Simulation summary

| crystal | symmetry | system | functional | calculated energy gap [eV] |
|---|---|---|---|---|
| AgPt | P4/nmm, tetragonal | 2 + 2 superlattice | GGA-PBEsol | 0.00 |
| CuCd2AlSe4 | I-42m | on the lattice of CuZn2AlSe4 | HSE | 2.22 |
| B2PAs | P-4m2, tetragonal | -2.4% uniaxial strain along [100] | DSH | 1.51 |
| TaMo5 | Cmmm, orthorhombic | at 10 GPa | HSEsol | 0.00 |